a-SiO$_{2}$ with an OH site density of 4.1 sites/nm², dicarbonyl(cyclopentadienyl)(ethyl)ruthenium adsorbed on a full inhibitor layer of (dimethylamino)trimethylsilane (bound by SiMe3(NMe2) + H* → SiC3H9* + C2H7N; 2.8 per nm²), less one molecule per cell,, 1.45 nm² cell by r²SCAN+rVV10 (remark: not checked against measurements; one patch of a glass that a learned potential made; the slab has a lower form) → molecular adsorption energy, E(surface + molecule) − E(surface) − E(molecule) -0.70 eV
amorphous Al2O3 with 7.2 OH per nm², benzoic acid adsorbed, 1.11 nm² cell by HSE06-D3(BJ)//r²SCAN+rVV10 (remark: not checked against measurements; includes a surface proton's move; one patch of a glass that a learned potential made; the slab has a lower form) → molecular adsorption energy, E(surface + molecule) − E(surface) − E(molecule) -1.62 eV
O-terminated TiN(111) with 1 ML O on the sites of the next N layer and H on 1/3 of the O atoms, butanal adsorbed, 0.93 nm² cell by r²SCAN+rVV10 (remark: not checked against measurements) → molecular adsorption energy, E(surface + molecule) − E(surface) − E(molecule) -0.79 eV
a-Ta$_{2}$O$_{5}$ with an OH site density of 4.7 sites/nm², bis(ethylbenzene)molybdenum adsorbed, 1.27 nm² cell by HSE06-D3(BJ)//r²SCAN+rVV10 (remark: not checked against measurements; crowded by its periodic images; one patch of a glass that a learned potential made; the slab has a lower form) → molecular adsorption energy, E(surface + molecule) − E(surface) − E(molecule) -1.64 eV
clean Mo(110), tetrakis(dimethylamido)molybdenum adsorbed on a full inhibitor layer of bis(dimethylamino)dimethylsilane (bound by SiMe2(NMe2)2 → SiC6H17N2* + ½ H2; 2.0 per nm²), less one molecule per cell,, 1.54 nm² cell by rev-vdW-DF2//r²SCAN+rVV10 (remark: not checked against measurements; the inhibitors move aside, over an unknown barrier) → molecular adsorption energy, E(surface + molecule) − E(surface) − E(molecule) -1.42 eV
clean Ru(0001), tetrakis(dimethylamido)hafnium adsorbed on a full inhibitor layer of butanethiol (bound by BuSH → C4H9S* + ½ H2; 5.7 per nm²), less one molecule per cell,, 1.57 nm² cell by optB88-vdW//r²SCAN+rVV10 (remark: not checked against measurements) → molecular adsorption energy, E(surface + molecule) − E(surface) − E(molecule) -0.93 eV
a-HfO$_{2}$ with an OH site density of 6.7 sites/nm², MoO2Cl2 adsorbed on a full inhibitor layer of butanethiol (bound by BuSH + OH* → C4H9S* + H2O; 3.3 per nm²), 1.19 nm² cell by rev-vdW-DF2//r²SCAN+rVV10 (remark: not checked against measurements; includes a rearrangement of the surface; one patch of a glass that a learned potential made) → molecular adsorption energy, E(surface + molecule) − E(surface) − E(molecule) -1.05 eV
amorphous Si3N4 with 4.3 NH2 and 4.3 NH per nm², MoCl5 adsorbed on a full inhibitor layer of octylphosphonic acid (bound by OctPO3H2 + NH2* → PC8H18O3* + NH3; 4.3 per nm²), less one molecule per cell,, 1.16 nm² cell by HSE06-D3(BJ)//r²SCAN+rVV10 (remark: not checked against measurements; one patch of a glass that a learned potential made; the reference layer relaxed to a lower form; the slab has a lower form) → molecular adsorption energy, E(surface + molecule) − E(surface) − E(molecule) -0.66 eV
clean W(110), (cyclopentadienyl)tris(dimethylamido)hafnium adsorbed on a full inhibitor layer of HCOOH (bound by HCOOH → CHO2* + ½ H2; 7.4 per nm²), 1.48 nm² cell by optB88-vdW//r²SCAN+rVV10 (remark: not checked against measurements) → molecular adsorption energy, E(surface + molecule) − E(surface) − E(molecule) -0.99 eV
clean Si(100)-p(2×2) with buckled dimers, methylsilane adsorbed, 1.18 nm² cell by r²SCAN+rVV10 → molecular adsorption energy, E(surface + molecule) − E(surface) − E(molecule) -0.61 eV
amorphous WO$_{3}$ with 4.1 OH/nm² (model of the native oxide on W), pyridine adsorbed, 1.46 nm² cell by HSE06-D3(BJ)//r²SCAN+rVV10 (remark: not checked against measurements; one patch of a glass that a learned potential made) → molecular adsorption energy, E(surface + molecule) − E(surface) − E(molecule) -1.22 eV
clean Cu(111), MoCl5 adsorbed on a full inhibitor layer of butanethiol (bound by BuSH → C4H9S* + ½ H2; 6.1 per nm²), less one molecule per cell,, 1.48 nm² cell by optB88-vdW//r²SCAN+rVV10 (remark: not checked against measurements; it binds more strongly between the inhibitors; the adsorbed precursor is ionized, so this holds only at about one per cell) → molecular adsorption energy, E(surface + molecule) − E(surface) − E(molecule) -1.65 eV